| Formula | Space group | Method | Remark | Excess enthalpy over a mechanical mixture of Fm-3m UN2 and Fm-3m WN2 [meV/atom] |
|---|---|---|---|---|
| N8U3W | Pm-3m | TM | doubtful: the cell and its end members may not have kept one structure | 60.32 |